harmonic transition-state theory on rev-vdW-DF2 gives CHCHCHCHCH(ads) → CHCHCHCCH(ads) + H(ads) on Si-terminated TaSi2(10-12) (remark: this method missed its lab check on barriers; the surface itself rearranges) a log10(k_1/s⁻¹), forward step, T = 200 °C of 6.1, a log10(k_1/s⁻¹), forward step, T = 300 °C of 7.4, a log10(k_1/s⁻¹), forward step, T = 400 °C of 8.3 and a 300 °C reverse rate constant per site at unit coverages, log10(k/s⁻¹) of 5.8.